Simulation summary

compound; case; theory; Wiberg bond order from In to the ligand's phosphoryl O; smallest In–O(water) Wiberg bond index (WBI); highest Wiberg bond index (WBI) between In and a coordinated water molecule
[In(C2H6O7P2)(H2O)4]⁺ dissolved in water; "octahedral, singlet, ligand bound by 2 phosphoryl O, protonated at alcohol O and phosphoryl O ×2; ligand, in any protonation state: 1-hydroxyethane-1,1-diphosphonate"; ωB97M-V/SMD//B3LYP-D4 with no outer waters; 0.38; 0.31; 0.32